{"compound": "Hg2CdTe2Se", "space_group": "Cmc21", "method": "PET-OMAD-S (machine-learned potential)", "θD from the mean sound velocity [K]": 140.8}
{"compound": "TaNb2Au6In3", "space_group": "Cmmm", "method": "PBEsol", "θD from the mean sound velocity [K]": 200.9}
{"compound": "Ga2MgS3Te", "space_group": "P1", "method": "PBEsol", "θD from the mean sound velocity [K]": 258.2}
{"compound": "GaFeIrSc", "space_group": "F-43m", "method": "BEEF-vdW", "θD from the mean sound velocity [K]": 338.1}
{"compound": "KSbS2", "space_group": "P-3m1", "method": "HSE06", "θD from the mean sound velocity [K]": 289.0}
{"compound": "potassium thiogallate", "space_group": "I4/mcm", "method": "PBEsol", "θD from the mean sound velocity [K]": 285.7}
{"compound": "B2NP", "space_group": "Pmn21", "method": "PET-MAD-S 1.6+D3(BJ) (machine-learned potential)", "θD from the mean sound velocity [K]": 1250}
{"compound": "BaNi2Cd", "space_group": "R-3m", "method": "PBEsol", "θD from the mean sound velocity [K]": 216.7}